{"formula": "polar orthorhombic ZrO₂", "case": "(010)-oriented surface, d_slab = 10.2 Å", "xc": "r²SCAN", "electron affinity [eV]": 3.50, "observed": "ZrO2 (phase not stated): electron affinity = 2.4 eV"}
{"formula": "ordered Al₀.₂₅Ga₀.₇₅As₀.₂₅P₀.₇₅", "sg": "R3m, #160", "case": "neutral antisite gallium on the phosphorus sublattice (GaP), 32-atom supercell, referenced to the pure elements", "xc": "GGA-PBE", "remark": "doubtful: it includes the strain energy of another functional's geometry", "defect formation energy [eV]": 2.91}
{"formula": "HfO2", "case": "(001) film, about 8 Å thick", "xc": "GGA-PBEsol", "electron affinity [eV]": 2.00}
{"formula": "ordered Sn₀.₅Ge₀.₂₅Si₀.₂₅O₂", "sg": "Cmm2, #35", "case": "neutral oxygen vacancy (VO) (site 2 of 4), supercell size: 24 atoms", "xc": "HSE06@PBE", "calculated widest gap near the Fermi level [eV]": 3.337, "calculated gap between filled and empty levels [eV]": 3.337}
{"formula": "C11b Cr2Al", "sg": "I4/mmm", "case": "(100) surface, 4.4 Å film", "xc": "r²SCAN", "remark": "doubtful", "surface energy [J/m2]": 3.21}
{"formula": "ordered Hf₀.₅Zr₀.₅SnS₄", "sg": "C2/m, #12", "xc": "GGA-PBEsol", "volume [Å³/atom]": 23.0}
{"formula": "CoNiSi₂ (cobalt nickel silicide)", "sg": "P2₁, #4", "case": "(001)-oriented surface, d_slab = 4.5 Å", "xc": "optB86b-vdW", "remark": "doubtful: it includes the strain energy of another functional's geometry", "surface energy [J/m2]": 1.62}
{"formula": "HgMnO₃ (mercury manganese oxide)", "sg": "Pm-3m, #221", "xc": "GGA-PBE", "largest spin moment on one atom [μB]": 2.632}
{"formula": "dhcp Al", "case": "(10-11)-oriented surface, d_slab = 7.8 Å", "xc": "EAM (force field)", "surface energy [J/m2]": 0.99, "observed": "Al (Fm-3m): mean surface energy = 1.1 J/m² (300 K, approximate)"}
{"formula": "CoNi₃B₂ (cobalt nickel boride)", "sg": "Fmm2, #42", "case": "(110)-oriented surface, d_slab = 5.4 Å", "xc": "WC", "remark": "doubtful", "work function [eV]": 4.67}
{"formula": "SnPbSeTe", "sg": "R3m, #160", "case": "(11-20)-oriented surface, d_slab = 8.7 Å", "xc": "GGA-PBE", "remark": "doubtful: it includes the strain energy of another functional's geometry", "surface energy [J/m2]": 0.21}
{"formula": "Fe2Co2PtNi", "sg": "P4mm", "xc": "GGA-PBE", "density of states within about 0.4 eV of the Fermi level [states/eV per atom]": 0.870, "spin polarisation near the Fermi level [%]": -53.74, "largest spin moment on one atom [μB]": 2.815}